rhombohedral BiAlO3 (space group R3c), Ag substituting for Al, 1 in 8; r2SCANh; calculated width of the largest electronic gap close to E_F: 2.124 eV; calculated HOMO-LUMO gap: 1.812 eV; total spin moment per cell: 2 Bohr magnetons; maximum local spin moment: 0.854 Bohr magnetons
K₂N₂O₅ (space group P1), substitutional selenium on the oxygen site (Se_O) (site 2 of 5), 1/20 substitution; SevenNet-l3i5 (machine-learned potential); energy of substitution: 2.53 eV